Relaxed structures from a DFT study of the ligand transfer F* + Al(CH3)3 → CH3* + AlF(CH3)2, which hands CH3 to a top Hf atom (originally bonded to 5 F and 1 O) on amorphous HfO2 with 6.7 F per nm²

They can include metastable forms and reference structures, such as a clean host or a free molecule. Learned potentials proposed many of the starting structures, and made any amorphous part.

A slab (AlC3F8H15Hf28O55), relaxed in r2SCAN+rVV10 with the first 49 atoms held:
110
Lattice="11.0452 0 0 -0.3012 10.8186 0 0 0 30" pbc="T T F"
H 3.936 6.808 6
O 4.147 7.473 6.655
H 0.503 1.544 7.021
H 2.618 3.776 7.005
O 1.034 0.885 7.479
O 1.971 3.436 7.627
H 6.892 8.544 7.691
O 1.544 9.102 7.87
O 9.528 8.735 8.066
Hf 3.057 7.979 8.209
H 4.377 10.627 8.22
O 2.018 6.307 8.3
O 4.565 9.685 8.312
O 6.901 8.257 8.61
Hf -0.088 9.996 8.559
O 10.165 4.413 8.75
Hf 2.333 1.742 8.914
O 4.261 1.958 8.916
Hf 1.026 4.792 8.981
H 6.879 6.044 8.958
O 9.872 0.572 9.287
O 6.962 5.309 9.578
O 7.571 2.533 9.751
Hf 8.725 8.243 9.782
O 1.72 0.124 9.932
Hf 5.617 9.168 10.042
O 1.548 3.061 10.13
Hf 8.717 4.309 10.109
O 3.958 7.954 10.117
Hf 5.618 2.347 10.356
O 9.403 6.454 10.389
O 10.53 9.066 10.431
O 5.564 0.263 10.567
Hf 8.797 1.012 10.78
O 7.66 9.826 10.836
O 0.983 5.385 10.872
O 5.046 4.194 10.951
O 6.887 7.56 10.973
O 9.74 2.813 11.216
Hf 6.206 5.764 11.69
O 1.466 8.172 11.661
Hf 0.733 10.249 11.7
Hf -0.152 6.857 11.828
Hf 0.517 3.438 11.92
O 7.726 4.499 11.956
O 4.279 2.079 12.061
O 6.846 1.814 12.203
Hf 3.387 7.977 12.179
O 5.192 9.052 12.168
O 9.983 0.185 12.25
O 1.014 1.501 12.358
O 4.183 6.152 12.356
O 10.281 5.029 12.601
O 2.818 10.201 12.614
Hf 5.122 0.308 12.686
Hf 7.37 8.718 12.74
Hf 4.021 3.98 12.78
O 9.396 8.116 12.783
O 2.037 4.147 13.184
O 6.848 6.849 13.392
Hf 7.411 3.184 13.59
O 5.776 4.38 13.616
O 6.634 10.445 13.554
O 0.437 9.884 13.708
O 0.38 6.84 13.91
Hf 10.782 1.071 13.993
O -0.019 3.146 14.248
O 2.94 8.081 14.222
O 8.85 1.788 14.275
O 3.785 2.841 14.52
Hf 10.27 5.125 14.586
O 4.389 0.223 14.715
Hf 10.125 8.596 14.74
Hf 2.214 10.082 14.747
O 8.282 4.746 14.765
O 7.9 8.696 14.889
O 1.577 1.162 15.065
O 6.504 1.933 15.084
Hf 1.915 3.347 15.134
Hf 7.91 0.198 15.175
Hf 7.482 6.634 15.254
O 9.598 10.518 15.327
Hf 1.865 6.851 15.404
O 3.278 5.225 15.459
O 9.472 6.819 15.604
F 5.493 7.266 15.746
O 0.809 5.032 15.845
O 0.866 8.566 15.845
Hf 4.733 1.839 15.904
F 5.244 3.72 16.76
Hf 4.616 5.666 16.815
F 2.842 10.036 16.767
F 7.131 0.028 16.931
F 2.859 2.676 16.852
F 6.77 5.711 16.967
F 3.128 7.196 17.028
H 5.492 8.698 17.716
F 4.687 0.948 17.78
Al 3.596 10.251 18.38
C 5.026 8.963 18.669
H 3.32 4.41 18.862
C 4.014 5.26 18.885
H 1.892 0.749 19.234
H 4.676 8.051 19.158
H 5.818 9.386 19.294
H 3.532 6.072 19.43
H 4.889 4.929 19.459
C 2.189 10.736 19.619
H 1.503 9.903 19.799
H 2.876 0.223 20.595

A slab (AlC3F8H15Hf28O55), relaxed in r2SCAN+rVV10 with the first 49 atoms held:
110
Lattice="11.0452 0 0 -0.3012 10.8186 0 0 0 30" pbc="T T F"
H 3.936 6.808 6
O 4.147 7.473 6.655
H 0.503 1.544 7.021
H 2.618 3.776 7.005
O 1.034 0.885 7.479
O 1.971 3.436 7.627
H 6.892 8.544 7.691
O 1.544 9.102 7.87
O 9.528 8.735 8.066
Hf 3.057 7.979 8.209
H 4.377 10.627 8.22
O 2.018 6.307 8.3
O 4.565 9.685 8.312
O 6.901 8.257 8.61
Hf -0.088 9.996 8.559
O 10.165 4.413 8.75
Hf 2.333 1.742 8.914
O 4.261 1.958 8.916
Hf 1.026 4.792 8.981
H 6.879 6.044 8.958
O 9.872 0.572 9.287
O 6.962 5.309 9.578
O 7.571 2.533 9.751
Hf 8.725 8.243 9.782
O 1.72 0.124 9.932
Hf 5.617 9.168 10.042
O 1.548 3.061 10.13
Hf 8.717 4.309 10.109
O 3.958 7.954 10.117
Hf 5.618 2.347 10.356
O 9.403 6.454 10.389
O 10.53 9.066 10.431
O 5.564 0.263 10.567
Hf 8.797 1.012 10.78
O 7.66 9.826 10.836
O 0.983 5.385 10.872
O 5.046 4.194 10.951
O 6.887 7.56 10.973
O 9.74 2.813 11.216
Hf 6.206 5.764 11.69
O 1.466 8.172 11.661
Hf 0.733 10.249 11.7
Hf -0.152 6.857 11.828
Hf 0.517 3.438 11.92
O 7.726 4.499 11.956
O 4.279 2.079 12.061
O 6.846 1.814 12.203
Hf 3.387 7.977 12.179
O 5.192 9.052 12.168
O 9.97 0.184 12.254
O 0.996 1.505 12.344
O 4.191 6.147 12.364
O 10.292 5.046 12.609
O 2.795 10.204 12.582
Hf 5.131 0.304 12.657
Hf 7.389 8.705 12.734
Hf 4.021 3.964 12.802
O 9.41 8.121 12.799
O 2.038 4.129 13.175
O 6.852 6.839 13.397
O 6.695 10.45 13.503
Hf 7.373 3.174 13.616
O 5.766 4.366 13.662
O 0.437 9.904 13.72
O 0.394 6.867 13.928
Hf 10.77 1.08 13.983
O -0.042 3.159 14.243
O 2.966 8.103 14.226
O 8.814 1.783 14.277
O 3.774 2.781 14.529
O 4.458 0.14 14.593
Hf 10.285 5.137 14.593
O 8.298 4.741 14.748
Hf 10.146 8.617 14.75
Hf 2.231 10.116 14.769
O 7.905 8.693 14.889
O 1.551 1.207 15.016
Hf 7.88 0.213 15.138
Hf 1.906 3.347 15.122
O 6.455 1.787 15.184
Hf 7.506 6.629 15.25
O 9.581 10.534 15.327
O 3.283 5.228 15.373
Hf 1.9 6.867 15.404
O 9.49 6.832 15.618
O 0.827 5.045 15.847
F 5.545 7.26 15.816
O 0.948 8.632 15.86
Hf 4.556 1.663 15.957
F 3.277 0.023 16.636
F 5.194 3.645 16.66
Hf 4.658 5.583 16.734
F 2.83 2.701 16.876
F 6.8 5.609 16.917
F 3.188 7.157 17.007
F 6.991 10.55 17.075
H 8.098 2.776 17.154
F 5.395 1.284 17.872
C 8.262 2.303 18.129
H 9.302 1.957 18.166
Al 7.006 0.851 18.484
C 4.125 5.335 18.843
H 8.18 3.106 18.868
H 3.099 4.961 18.933
H 4.785 4.61 19.331
H 4.171 6.28 19.394
H 5.81 9.799 19.97
C 6.528 10.614 20.096
H 7.477 10.168 20.405
H 6.479 0.397 20.94

A slab (CF7H9Hf28O55), relaxed in r2SCAN+rVV10 with the first 49 atoms held:
100
Lattice="11.0452 0 0 -0.3012 10.8186 0 0 0 30" pbc="T T F"
H 3.936 6.808 6
O 4.147 7.473 6.655
H 0.503 1.544 7.021
H 2.618 3.776 7.005
O 1.034 0.885 7.479
O 1.971 3.436 7.627
H 6.892 8.544 7.691
O 1.544 9.102 7.87
O 9.528 8.735 8.066
Hf 3.057 7.979 8.209
H 4.377 10.627 8.22
O 2.018 6.307 8.3
O 4.565 9.685 8.312
O 6.901 8.257 8.61
Hf -0.088 9.996 8.559
O 10.165 4.413 8.75
Hf 2.333 1.742 8.914
O 4.261 1.958 8.916
Hf 1.026 4.792 8.981
H 6.879 6.044 8.958
O 9.872 0.572 9.287
O 6.962 5.309 9.578
O 7.571 2.533 9.751
Hf 8.725 8.243 9.782
O 1.72 0.124 9.932
Hf 5.617 9.168 10.042
O 1.548 3.061 10.13
Hf 8.717 4.309 10.109
O 3.958 7.954 10.117
Hf 5.618 2.347 10.356
O 9.403 6.454 10.389
O 10.53 9.066 10.431
O 5.564 0.263 10.567
Hf 8.797 1.012 10.78
O 7.66 9.826 10.836
O 0.983 5.385 10.872
O 5.046 4.194 10.951
O 6.887 7.56 10.973
O 9.74 2.813 11.216
Hf 6.206 5.764 11.69
O 1.466 8.172 11.661
Hf 0.733 10.249 11.7
Hf -0.152 6.857 11.828
Hf 0.517 3.438 11.92
O 7.726 4.499 11.956
O 4.279 2.079 12.061
O 6.846 1.814 12.203
Hf 3.387 7.977 12.179
O 5.192 9.052 12.168
O 9.942 0.185 12.272
O 0.973 1.496 12.354
O 4.181 6.143 12.358
O 10.299 5.04 12.611
O 2.768 10.194 12.583
Hf 5.16 0.322 12.65
Hf 7.389 8.706 12.744
Hf 4.037 3.961 12.815
O 9.404 8.116 12.821
O 2.05 4.092 13.187
O 6.85 6.841 13.395
O 6.703 10.459 13.514
Hf 7.39 3.178 13.609
O 5.776 4.396 13.659
O 0.411 9.893 13.731
O 0.401 6.853 13.934
Hf 10.735 1.062 14.002
O 2.975 8.085 14.23
O 8.799 1.778 14.343
O -0.042 3.143 14.256
O 3.798 2.725 14.54
O 4.446 0.107 14.553
Hf 10.302 5.131 14.596
O 8.316 4.738 14.743
Hf 10.127 8.614 14.773
Hf 2.224 10.104 14.758
O 7.866 8.674 14.92
O 1.537 1.173 15.03
O 6.404 1.904 14.98
Hf 1.919 3.304 15.131
Hf 7.79 0.224 15.186
Hf 7.494 6.603 15.246
O 3.307 5.155 15.373
Hf 1.916 6.848 15.404
O 9.518 10.516 15.362
O 9.485 6.822 15.625
O 0.848 5.023 15.849
F 5.529 7.173 15.845
Hf 4.631 1.602 15.91
O 0.959 8.608 15.864
F 3.358 0.017 16.646
F 6.455 0.162 16.734
Hf 4.668 5.476 16.747
F 5.221 3.494 16.809
F 2.868 2.635 16.869
F 6.801 5.509 16.891
F 3.202 7.069 17.015
H 3.081 4.883 18.932
C 4.106 5.264 18.854
H 4.762 4.556 19.37
H 4.131 6.221 19.384
